First-principles data

formula; space group; case; theory; energy cost of the most favorable two-atom site exchange from a machine learning interatomic potential, in cells relaxed by that potential and not by DFT [eV]; E(lowest other ordering) − E(crystal) from an ML potential (ML-relaxed cells without DFT relaxation, smallest cells only unless clearly negative in another) [meV atom⁻¹]
Y2Mg3Ge3O12; I41/acd; pair: Mg Y; a learned potential; -0.01; -2